First-principles data

compound; space group; system; method; remark; result
Li2NbVF6; R3, no. 146; shear strain of +1.12% between the [0001] and [11-20] directions; PBEsol; doubtful; CBM effective mass 2.47 m0
Pb2Se2VO8Cl; P2_1, no. 4; at 6 gigapascals; r²SCAN; -; "first-shell O bond distance (max.) 1.957 Å; relative volume change -8.911 %"